Calculations on the SiH4 adsorbate on the CoSi(100) slab with mixed Co–Si termination and a pre-existing adlayer of 4.3 PF3 units per nm² (supercell area of 1.17 nm²) with rev-vdW-DF2 yield a shortest bond from adsorbate Si to surface Co of 2.41 Å, a shortest bond from adsorbate H to surface Co of 1.52 Å and a longest Si-H bond length within the adsorbate of 1.72 Å. Calculations on SiFI adsorbed on Co/Si-terminated CoSi2(110) with rev-vdW-DF2 yield a shortest bond from adsorbate Si to surface Co of 2.18 Å, a shortest bond from adsorbate Si to surface Si of 2.42 Å, a shortest bond from adsorbate I to surface Co of 2.68 Å, a F-Si bond length within the adsorbate of 1.61 Å and a Si-I bond length within the adsorbate of 2.64 Å.